DFT results

HSE06+D3 run on WFeO4Cl (space group P4/nmm) finished: average volume per atom = 16.4 Å^3/atom